{"formula": "CaSbS2Br", "sg": "C2/m", "xc": "DFT-HSE06", "calculated band gap [eV]": 2.3}
{"formula": "vacancy-ordered double perovskite K2TiCl6", "xc": "DFT-HSE06", "calculated band gap [eV]": 3.4}
{"formula": "triclinic SbBr4Cl", "sg": "No. 2", "xc": "r2SCAN+D4", "calculated band gap [eV]": 1.2}
{"formula": "monoclinic Ba4Mn2Nb2O11", "sg": "No. 6", "xc": "r2SCAN+U", "calculated band gap [eV]": 1.2}